Computed values

compound, case, theory, remark, bond length d(Mo-H) [Å], shortest Mo–Mo bond [Å], maximum bond distance r_max(Mo–Mo) [Å]
bare (110)-oriented molybdenum surface, "surface Mo atom (bonded to H and 10 Mo; level with the adsorbate-free surface's top heavy atom; one of 6 alike) beside reacted GeH4 (split into GeH (on Mo) and 3 × H (on Mo)), adsorption density 0.89 nm⁻²", r2SCAN+rVV10, other products may be lower, 2.03, 2.66, 3.15